aqueous Ge-H scission on germanium (Ge(GeH3)F2-H cluster) with F⁻ as the etching species, explicit solvation by 3 further H2O, 1 mol dm⁻³ etchant, by an associative mechanism | ωB97M-V/SMD//B3LYP-D4 (remark: this method missed its lab check) | Gibbs energy of the reactant complex relative to the separated reactants (25 °C): 33.5 kJ/mol | Gibbs energy of the first intermediate relative to the separated reactants (adduct, 25 °C): 4.0 kJ/mol | Gibbs energy of the second transition state relative to the separated reactants (Ge-O forms, 25 °C): 61.3 kJ/mol | Gibbs energy of the second intermediate relative to the separated reactants (adduct, 25 °C): 57.2 kJ/mol | Gibbs energy of the third transition state relative to the separated reactants (Ge-H breaks and 3 H transfers, 25 °C): 142.5 kJ/mol | Gibbs energy of the product complex relative to the separated reactants (25 °C): -24.0 kJ/mol